Task: estimate the DFT-HSE06 result for C16H32N6NiO14 (P-1).
Answer: calculated smallest direct gap 4.33 eV